amorphous InZnO_x (In/Zn = 1/2), O atom (neighbours Zn at 1.94 Å (which has 4 O), In at 2.10 Å (5 O), Zn at 2.15 Å (4 O), Zn at 2.18 Å (5 O), Zn at 2.26 Å (5 O)), defect-free, quenched sample 5, 1 eV broadening, energy scale calibrated to ZnO's measured peak by r2SCAN with a full core hole (remark: not checked against measurements; a learned potential made the glass) -> cross section at the 1st of 3 maxima in the O K-edge NEXAFS spectrum 1.07 Mb, O K-edge absorption cross section at the 2nd of 3 peaks 0.81 Mb, O K-edge XAS peak height (absolute cross section, 3rd of 3 peaks) 0.56 Mb
unfunctionalized (10-10) face of ZnO in the wurtzite structure, N atom (in C2H6N; bonded to 2 C, and to 2 Zn of the surface) of the adsorbed product of the step ZrCp(NMe2)3 → Zr(C5H5)(NMe2)2* + NMe2*, coverage 0.75 per nm² by r2SCAN+rVV10 (remark: the product may have lower forms) -> interatomic distance between bonded N and C atoms 1.46 Å, length of the N-Zn bond to the substrate 2.06 Å, vertical offset Δz from the highest non-H atom of the pre-adsorption surface 1.6 Å
α-Ga2O3 in R-3c, no. 167, K incorporated on the Ga sublattice (K_Ga) by HSE06 -> d_min(K–O), q = -2 2.21 Å, potassium displacement from the lattice site in the -2 charge state 0.40 Å
4H-SiC in P63mc, no. 186, Ni interstitial (Ni_i), 4H polytype, charge +1, 1 unpaired electron, no free-carrier scattering, 1e20 defects/cm³, averaged over directions by r2SCAN + T-matrix and Boltzmann transport (remark: this method missed its lab check on dopants that give free carriers; the defect's scattering is probably a little low; leaves out scattering by the defect's spin or reorientation; rough, as its electronic state depends on the k-points) -> relative decrease in lattice thermal conductivity κ_L at 300 K 63 %, increase in inverse thermal conductivity at 300 K 4.0 m K/kW
reaction Ir(EtCp)(chd)* → Ir(cyclo[C(CHCH3)CHCHCHCH])(chd)* + H* on Ir(211) precovered with 1.6 (EtCp) per nm², 1.82 nm² cell, chd: 1,3-cyclohexadiene by rev-vdW-DF2 -> d(C–H) at the transition state for the bond being cleaved 1.56 Å, imaginary frequency of the transition state (magnitude, rigid slab) 885 cm-1, net QTAIM charge on the adsorbate in the transition state -0.47 e, zero-point energy contribution to the forward activation barrier -0.14 eV
baddeleyite-type HfO2, Rh interstitial (Rh_i), charge +2, spin 1/2, about Ci symmetry, nucleus: Rh with 4 O at 2.00 to 2.01 Å and 2 Hf at 2.57 Å, part of the defect and with the most spin by HSE06 (remark: transition-metal guests' couplings missed their lab check; the orbital term is left out, and may be large) -> isotropic ¹⁰³Rh hyperfine coupling a -101 MHz, anisotropic ¹⁰³Rh hyperfine constant b (A∥ = a + 2b) -19.3 MHz
hydroxylated α-Al2O3(0001) surface with 15.3 bridging OH groups per nm², band of the bend of OH bonded to two Al (mixed with the rock of CH3 bonded to Al; the 4th highest in wavenumber of 4 such; one mode per cell) at the reacting site after the step O-SiMe3* + AlMe3 → O-AlMe2* + SiMe4 (earlier: SiMe3(NMe2) binds at O-H and loses NMe2 as HNMe2), 1.4 nm² cell by r2SCAN+rVV10 (remark: such values missed their lab check in r2SCAN+rVV10; the product may have lower forms; less sure, as it couples to atoms that were held) -> harm. freq. 650 cm-1
In3AlAs4 in P-43m, K on In's site, an ordered alloy by DD-RSH-CAM (remark: a charge may not be stable) -> ZPL for capture of a valence-band hole (initial charge state -1) 0.61 eV, reorganization energy for hole capture by the q = -1 defect 0.42 eV, classical activation energy for non-radiative capture of a hole by the defect with charge -1 0.02 eV
(100)-oriented Si0.5Ge0.5 (2×1 reconstruction, starting termination of one H per dimer atom, subsequent HF uptake of 1.6 nm⁻²), recoil ejection of H from the surface, kick along the outward normal to the H atom, which has 1 H-Ge bond to the surface and is outermost, 1.22 nm² cell at 0 K by r2SCAN+rVV10 on r2SCAN geometries (remark: not checked against measurements) -> ΔE for removal of neutral H to infinity (all atoms frozen) 3.19 eV
thermal RhSi ALD (pulse order: Rh(CH2CHCH2)3 → SiH4 → H2, substrate: Si-terminated RhSi(011), prototype: MnP, axes: b < a < c), doses: 10 Pa for 2 s then 100 Pa for 10 s then 100 Pa for 10 s, with 5 s purges by a mean-field microkinetic model on rev-vdW-DF2 (worse than guessing on published processes) (remark: this model missed its lab check; depends on steps whose barriers are unknown; growth from the precursor alone may be false; the precursor already loosens a ligand as it lands; the model has no sink for the precursor's carbon, so any that stays limits growth; self-limited growth; the deposit may be partly another silicide or the metal; more of the metal goes into another compound than into the film) -> net growth per cycle (GPC) of Rh at 200 °C 3.3 atoms/nm², net growth per cycle (GPC) of Si at 200 °C 4.4 atoms/nm²
single rhenium atom on the (100) face of rhodium by PBEsol (remark: the same calculation in r2SCAN+rVV10 missed its lab check on metal adatoms; the adatom is metastable, as it's lower once it enters or rearranges the surface) -> E_b of the adatom relative to the free atom (negative = bound) -7.095 eV
zinc-blende AlAs in F-43m, no. 216, complex of a vacant As site and the H interstitial (Va_As–H_i), charge 0, C2v symmetry, local vibrational mode: the highest of 7, an asymmetric Al-H-Al stretch by r2SCAN (remark: the cell may be too small; may depend on the cell's size and k-points; rough, as the stretch pulls hard on its neighbours) -> deuterium isotopic shift Δν in the harmonic approximation (D substituted for the defect H) -316.3 cm-1, harmonic H/D frequency ratio with the defect's H replaced by D 1.404
Mo in Im-3m, no. 229, random distribution of Br on the Mo sublattice, 3.0 per 100 lattice sites by PBEsol -> typical Br–Br nearest-neighbor distance 5.26 Å, typical separation of Br from its nearest Mo neighbour 2.67 Å, typical Mo–Mo nearest-neighbor distance 2.68 Å
GaAs in F-43m, Cu on Ga's site at the As core of the perfect 60° dislocation, Burgers vector 1/2⟨110⟩, line along ⟨110⟩, glide plane (111), core structure: glide set, with a 5/7 ring and a single period, one defect per 16.0 Å of line by r2SCAN -> distance between Cu and its closest neighboring atom at the core, charge 0 2.36 Å, net atomic charge of Cu at the dislocation core from Löwdin population analysis, charge state 0 0.73 e, lowest-energy site to core center distance (q = 0) 2.8 Å, excess Voronoi volume of its most stable site in the clean dislocation core, for charge state 0 0.4 %
BN in F-43m, Si on B's site next to a vacancy of B, charge 0, spin 1, about Cs symmetry, nucleus: B with 4 N at 1.50 to 1.58 Å, 3.09 Å from the atom with the most spin, mean of 2 alike by HSE06 (remark: in a test radical the isotropic part was over 25% off the all-electron value) -> boron-11 hyperfine tensor eigenvalue closest to zero -5.47 MHz, intermediate-magnitude principal value of A(¹¹B) -8.10 MHz, principal ¹¹B hyperfine coupling constant with the largest absolute value -8.79 MHz, core-polarization contribution to the ¹¹B isotropic hyperfine coupling constant 0.81 MHz
diamond cubic Si in Fd-3m, no. 227, complex of substitutional Ga and the Mn interstitial (Ga_Si–Mn_i), net spin 5 μB at charge +1 and 4 μB at charge 0 by HISS (remark: such values missed their lab check) -> vertical emission energy for radiative electron capture at charge state +1 0.18 eV, vertical photoionization energy for electron emission from charge state 0 0.36 eV, E_em^vert (h⁺ capture, initial q = 0) 1.06 eV, vertical hole photoionization energy of the defect in charge state +1 1.25 eV
amorphous InGaZnO_x (In/Ga/Zn molar ratio 2/1/2), Zn atom (bonded to 5 O; to 4 O without the defect; 3.79 Å from the defect) at an O vacancy (charge 0; the missing O was bonded to 1 Ga and 3 Zn; nearest metals Zn at 1.2 Å, Ga at 1.9 Å, Zn at 2.3 Å, Zn at 2.6 Å and Zn at 3.6 Å) by r2SCAN (remark: not checked against measurements; a learned potential made the glass; with the core hole its sign may differ) -> ΔE_B(Zn 1s, initial state) with respect to the pristine-film Zn average -0.06 eV, change in the atom's initial-state Zn 1s binding energy on introducing the defect -0.02 eV
bare (0001)-oriented slab of hexagonal La2O3, Mo atom (bonded to 6 F, and to O of the surface) of intact adsorbed MoF6, coverage 0.83 per nm² by r2SCAN on r2SCAN+rVV10 geometries (remark: partly dissociated, with a bond stretched by over 18%; at best metastable, as a reacted form is lower; a bond of the surface opens) -> initial-state Bader charge of Mo (no core hole) 3.04 e
Ru in P63/mmc, no. 194, ordered alloy formed by replacing 1 out of every 16 Ru atoms with S, neutral Ru15S cell of symmetry Pm, in tension along [0001], other stresses relaxed by PBEsol (remark: the cell distorts with no load, and only one orientation of that was followed) -> tensile stress (true) at 9.7% extension 31.0 GPa, tensile stress (true) at 10% extension 28.1 GPa, tensile stress (true) at 10.3% extension 27.9 GPa, tensile stress (true) at 10.6% extension 28.0 GPa, tensile stress (true) at 11.2% extension 27.8 GPa, tensile stress (true) at 12.5% extension 27.8 GPa
isolated Mo atom dissolved in sp²-bonded a-BN, charge +2, Fermi level at mid-gap, mean over cells' lowest sites by DD-PBE0 on r2SCAN geometries (remark: not checked against measurements; the glass is a bond-switching model; the glass settled further in some cells) -> solution energy relative to an isolated Mo atom -2.75 eV
silicon-rich hydrogenated amorphous silicon nitride (SiN:H) with 13% H (modelled as Si52N56H16), reaction Si-H + NH3 → Si-NH2 + H2 of one molecule with one Si-H bond, at one 1.49 Å bond picked for a low product, with the attacked Si bonded to 1 H, 2 N and 1 Si, and the leaving H to 1 Si by rev-vdW-DF2 on r2SCAN+rVV10 geometries (remark: the same calculation in r2SCAN+rVV10 missed its lab check on reaction energies; the glass is a bond-switching model) -> energy of reaction (referenced to the free gas and pristine glass, with the byproduct desorbed to the gas phase, negative when favorable) -0.81 eV
(101)-oriented alpha-cristobalite SiO2 with a silanol number of 4.9 OH/nm2 (all single silanols), reaction O-WF5* + AcOH → O-WF4(OAc)* + HF (co-reactant's ligand exchange; following O-H* + WF6 → O-WF5* + HF; the grafted W is bonded to one O of the surface), 1.63 nm² cell by r2SCAN+rVV10 -> E_HOMO − E_vac of the slab after the reaction step with any gaseous product removed -7.97 eV, vacuum-referenced LUMO level of the slab after the step and desorption of any gaseous product -4.79 eV, outward dipole moment change Δμ per cell after the reaction step, relative to the surface before it, excluding any gas-phase product 0.26 e Å
reaction Co(Me-amd)2(g) + 7 CH3CH(CH3)OH(g) → Co(s) + 7 CH3C(CH3)O(g) + 2 N2(g) + 8 CH4(g), Me-amd: N,N'-dimethylacetamidinate by r2SCAN+rVV10//rev-vdW-DF2 (remark: this method missed its lab check, putting depositions too far uphill) -> E_elec(products) − E_elec(reactants) -1.86 eV, free energy change of the reaction at 200 °C, 1 bar of each gas -9.34 eV, free energy change of the reaction at 300 °C, 1 bar of each gas -10.68 eV, free energy change of the reaction at 400 °C, 1 bar of each gas -12.00 eV
gas-phase dissociation LaH(tBu)2⁻ (rearranged) → La(tBu)2 + H⁻ by ωB97M-V//ωB97X-D3(BJ) (remark: not checked against measurements) -> dissociation energy D_0 2.71 eV
Mo at the Rh/TiN coincidence phase boundary with (111) planes facing each other and N-terminated TiN, one solute atom per 1.00 nm², matched at 16:13 surface cells, rotated by 13.9°, TiN strained by -0.4% and -0.4% by r2SCAN (remark: not checked against measurements; an idealized interface, with no sites tried inside the TiN) -> minimum segregation energy over all sites, relative to a substitutional site in bulk Rh (negative if bound) -0.47 eV
fluorinated monoclinic ZrO2(-111), with 18.0 F per nm², reaction Zr(acnac)* + F* + Hacnac(g) → Zr(acnac)2* + HF(g) (acnac = 4-iminopent-2-en-2-olate) at a top Zr atom (originally bonded to 6 F; already out on the surface, 6.4 Å from its lattice site), in a rebuilt form of the surface, 1.33 nm² cell by RPBE//r2SCAN+rVV10 (remark: not checked against measurements; includes a rearrangement of the surface; the surface has many rebuilt forms, and lower ones may exist; the surface is metastable, as it has a lower form) -> ligand-uptake reaction energy 0.36 eV
adsorbed SiH3SiH2 on Si-terminated Mo3Si(110) carrying 14.8 pre-adsorbed F per nm², 1.35 nm² cell by optB88-vdW//rev-vdW-DF2 (remark: the same calculation in rev-vdW-DF2 missed its lab check on clean surfaces; the surface itself rearranges; the layer rearranges into a higher form than its reference, and a lower one may exist; an adsorbate has partly split; the layer has a lower arrangement that the search missed; may include a further rebuilding of the surface) -> coverage-induced change in adsorption energy from the clean surface (positive if weaker) 1.44 eV
amorphous In-Zn oxide (In:Zn = 1:1), In atom (bonded to 5 O; to 4 O without the defect; 3.03 Å from the defect) at an O vacancy (charge +2; the missing O was bonded to 2 In and 2 Zn; nearest metals Zn at 2.1 Å, In at 2.3 Å, Zn at 2.5 Å, In at 3.0 Å and In at 3.6 Å) by HSE06 on r2SCAN geometries (remark: such values missed their lab check, which had only other elements; a learned potential made the glass; includes a lasting rearrangement of the glass) -> ¹¹⁵In nuclear quadrupole coupling constant (C_Q) -356 MHz
amorphous InGaZnO_x (In/Ga/Zn molar ratio 5/1/3), O atom (bonded to 3 In and 1 Zn; 3.38 Å from the defect) at an O vacancy holding one H (charge +1; as H on metal; the missing O was bonded to 2 In and 2 Zn; nearest metals Zn at 1.9 Å, Zn at 2.0 Å, In at 2.2 Å, In at 2.4 Å and Ga at 3.3 Å) by r2SCAN (remark: not checked against measurements; a learned potential made the glass; without the cell's charged background, about 0.2 eV higher per unit of positive charge; with the core hole its sign may differ) -> ΔE_B(O 1s, initial state) with respect to the pristine-film O average -0.05 eV, change in the atom's initial-state O 1s binding energy on introducing the defect 0.03 eV
(V_O + Cl) near the interface of polar-oriented GaN with overlying SiO2, 0.7 Å into the amorphous SiO2 from interface 1, the Ga face, (0001), of GaN against SiO2 by r2SCAN (remark: one site in one model; one charge is only metastable; the same calculation in HSE06 missed its lab check) -> ε(+1/0) − E_VBM, GaN 2.37 eV
C grain-boundary diffusion in fcc Ag along the Σ5 (210)[001] symmetric tilt boundary by PBEsol (remark: the same calculation in r2SCAN missed its lab check) -> solute segregation energy from the preferred site in bulk silver (negative for binding) -0.44 eV
solution-phase reaction C6H5NO2 + [Hf(OH)6]²⁻ → H2O + [Hf(C6H4NO2)(OH)5]²⁻ (solvent: water), ligand, in any protonation state: picolinate by LC-ωPBE-D3(BJ)/SMD//B3LYP-D4 with no outer waters (remark: not checked against measurements, and ωB97M-V/SMD's mean absolute error on binding constants is 9.3 log units) -> decadic logarithm of K_eq at 25 °C 5.5